Computed values

According to HSE06, Ag2BeGeSe4 in I-4 has a HSE06 Fermi surface complexity factor for electrons of 0.9, a HSE06 electron effective mass along the lightest direction of 0.17 m₀, a maximum eigenvalue of the electron effective mass tensor at the HSE06 level of 0.17 m₀, a minimum same-k energy spacing from the lowest conduction band to the next near the conduction band minimum in HSE06 of 1.33 eV, an assured electron complexity factor (HSE06) of 0.9 and an assured HSE06 electron DOS effective mass of 0.16 m₀.

According to HSE06, Ga₂SiS in I4̄2d has a HSE06 Fermi surface complexity factor for electrons of 2.4, a HSE06 electron effective mass along the lightest direction of 0.43 m₀, a maximum eigenvalue of the electron effective mass tensor at the HSE06 level of 0.61 m₀, a minimum same-k energy spacing from the lowest conduction band to the next near the conduction band minimum in HSE06 of 0.00 eV, an assured electron complexity factor (HSE06) of 1.9 and an assured HSE06 electron DOS effective mass of 0.65 m₀.

According to HSE06, GaGeO3 in P-31m has a HSE06 Fermi surface complexity factor for electrons of 1, a HSE06 electron effective mass along the lightest direction of 0.25 m₀, a maximum eigenvalue of the electron effective mass tensor at the HSE06 level of 0.34 m₀, an assured electron complexity factor (HSE06) of 1, an assured HSE06 electron DOS effective mass of 0.30 m₀ and a HSE06 minimum same-k energy spacing from the lowest conduction band to the next near the conduction band minimum (up to 5 eV) of 3.16 eV.

According to HSE06, InSn2I5 in I4/mcm has a HSE06 Fermi surface complexity factor for electrons of 4.5, a HSE06 electron effective mass along the lightest direction of 0.22 m₀, a minimum same-k energy spacing from the lowest conduction band to the next near the conduction band minimum in HSE06 of 0.59 eV, an assured electron complexity factor (HSE06) of 3.7, an assured HSE06 electron DOS effective mass of 0.76 m₀ and a HSE06 minimum same-k energy spacing from the lowest conduction band to the next near the conduction band minimum (up to 5 eV) of 0.59 eV.

At the HSE06 level, BaAu₂GeSe₄ in I222 shows a HSE06 Fermi surface complexity factor for electrons of 1, a HSE06 electron effective mass along the lightest direction of 0.37 m₀, a maximum eigenvalue of the electron effective mass tensor at the HSE06 level of 0.55 m₀, a minimum same-k energy spacing from the lowest conduction band to the next near the conduction band minimum in HSE06 of 1.47 eV, an assured electron complexity factor (HSE06) of 1 and an assured HSE06 electron DOS effective mass of 0.44 m₀.

At the HSE06 level, Sb₂Cl₇F₃ in C2 shows a HSE06 Fermi surface complexity factor for electrons of 1, a HSE06 electron effective mass along the lightest direction of 0.51 m₀, a maximum eigenvalue of the electron effective mass tensor at the HSE06 level of 1.22 m₀, a minimum same-k energy spacing from the lowest conduction band to the next near the conduction band minimum in HSE06 of 0.75 eV, an assured electron complexity factor (HSE06) of 1 and an assured HSE06 electron DOS effective mass of 0.80 m₀.

At the HSE06 level, SbSiTe₃ in R3̄ shows a HSE06 Fermi surface complexity factor for electrons of 1.2, a HSE06 electron effective mass along the lightest direction of 0.11 m₀, a maximum eigenvalue of the electron effective mass tensor at the HSE06 level of 0.56 m₀, a minimum same-k energy spacing from the lowest conduction band to the next near the conduction band minimum in HSE06 of 0.65 eV, an assured electron complexity factor (HSE06) of 1.2 and an assured HSE06 electron DOS effective mass of 0.17 m₀.

At the HSE06 level, FeSi-type OsSi in P2₁3 shows a HSE06 Fermi surface complexity factor for electrons of 4.1, a HSE06 electron effective mass along the lightest direction of 1.48 m₀, a maximum eigenvalue of the electron effective mass tensor at the HSE06 level of 1.48 m₀, a minimum same-k energy spacing from the lowest conduction band to the next near the conduction band minimum in HSE06 of 0.15 eV, an assured electron complexity factor (HSE06) of 4.1 and an assured HSE06 electron DOS effective mass of 3.79 m₀.

According to HSE06, In₂GeS in I4̄2d has a HSE06 Fermi surface complexity factor for electrons of 0.9, a HSE06 electron effective mass along the lightest direction of 0.05 m₀, a maximum eigenvalue of the electron effective mass tensor at the HSE06 level of 0.06 m₀, a minimum same-k energy spacing from the lowest conduction band to the next near the conduction band minimum in HSE06 of 1.66 eV, an assured electron complexity factor (HSE06) of 0.9 and an assured HSE06 electron DOS effective mass of 0.05 m₀.

At the HSE06 level, Tl₂Hg₃Te₄ in C2/c shows a HSE06 Fermi surface complexity factor for electrons of 1, a HSE06 electron effective mass along the lightest direction of 0.15 m₀, a maximum eigenvalue of the electron effective mass tensor at the HSE06 level of 0.23 m₀, a minimum same-k energy spacing from the lowest conduction band to the next near the conduction band minimum in HSE06 of 0.35 eV, an assured electron complexity factor (HSE06) of 0.9 and an assured HSE06 electron DOS effective mass of 0.14 m₀.

At the HSE06 level, SrZnAsF in P4/nmm shows a HSE06 Fermi surface complexity factor for electrons of 1.8, a HSE06 electron effective mass along the lightest direction of 0.17 m₀, a maximum eigenvalue of the electron effective mass tensor at the HSE06 level of 2.11 m₀, a minimum same-k energy spacing from the lowest conduction band to the next near the conduction band minimum in HSE06 of 0.55 eV, an assured electron complexity factor (HSE06) of 1.8 and an assured HSE06 electron DOS effective mass of 0.37 m₀.

At the HSE06 level, MgCdO₂ in R3̄m shows a HSE06 Fermi surface complexity factor for electrons of 1, a HSE06 electron effective mass along the lightest direction of 0.25 m₀, a maximum eigenvalue of the electron effective mass tensor at the HSE06 level of 0.28 m₀, an assured electron complexity factor (HSE06) of 1, an assured HSE06 electron DOS effective mass of 0.26 m₀ and a HSE06 minimum same-k energy spacing from the lowest conduction band to the next near the conduction band minimum (up to 5 eV) of 4.64 eV.